{"formula": "dimerized Si0.5Ge0.5(100)-(2×1) with all dimer atoms singly capped by hydrogen", "case": "etch step Cl2(g) → Cl (on a further Ge) + Cl (on a further Si), with the surface's Ge-Si parted (the first reaction of Cl2 near the Si-Ge dimer bond of (*GeH)(*Si)2SiH), at a site with one Si that starts bonded to H at 1.49, Si at 2.35, Si at 2.36 and Ge at 2.46 Å, 1.22 nm² cell", "xc": "r²SCAN+rVV10", "remark": "this method missed its lab check on barriers; a lower path may exist; another bond may react more easily; one random arrangement of the alloy", "activation energy E_a with respect to the adsorbed reactant state [eV]": 0.30, "E(TS) − E(separated reactants) [eV]": 0.04, "back-reaction barrier [eV]": 3.24, "E_a,overall (largest value of later-state energy minus earlier-state energy) [eV]": 0.30}